DFT (PBEsol) run on monoclinic CuAuSeS3 (P21/m, monoclinic), (001) surface, 22.9 Å film finished: calculated min. direct gap = 0.850 eV
r2SCAN+D3(BJ)-ATM run on cubic In2Y6CO (Fm-3m, cubic), B(O) center, 1 in 4 finished: substitution energy = 6.24 eV
DFT (r2SCAN) run on AlAgZr, film, in (001) orientation,, about 11 Å thick (on the ordered crystal's own axes) finished: DOS within ~0.2 eV of EF = 0.626 states/eV per atom
hybrid DFT (HSE06) run on tetragonal CuSrGe (P4/nmm, tetragonal), Ni(Cu) center, 1 in 8 finished: DOS within ~0.4 eV of EF = 0.435 states/eV per atom
DFT (PBEsol) run on monoclinic PbSn3Au2Sr3 (Cm, monoclinic) finished: DOS within ~0.4 eV of EF = 0.412 states/eV per atom, shear modulus (VRH average) = 22.08 GPa, polycrystalline Young's modulus (Hill) = 57.25 GPa, maximum phonon frequency at Γ (simulation cell) = 160.0 cm^-1, ΔH_mix relative to Sr3Au2Sn4 (C2/m) and Sr3Au2Pb4 (C2/m) = 5.326 meV/atom, polycrystalline Poisson's ratio ν (Hill average) = 0.296
GW (G₀W₀@r2SCAN) run on triclinic Rh3IrP8 (P1, triclinic) finished: strong-absorption edge at α = 10 × 10⁴ cm⁻¹ = 1.859 eV, spectral reflectance at 589 nm = 43.85 %, refractive index at a wavelength of 589 nm = 4.788, extinction coefficient at 589 nm = 0.780, refractive index at a wavelength of 193 nm = 1.985, extinction coefficient at 193 nm = 2.535
hybrid DFT (HSE06) run on orthorhombic AlCuNi2 (Pmmm, orthorhombic), (110) surface, 4.1 Å film finished: workfunction = 4.61 eV
hybrid DFT (HSE06) run on hexagonal IrTiGe (P-62c, hexagonal), Pb(Ge) center, 1 in 12 (remark: doubtful: the average over energy may be far from the value at the Fermi level itself, and can even change the other way) finished: DOS within ~0.4 eV of EF = 0.175 states/eV per atom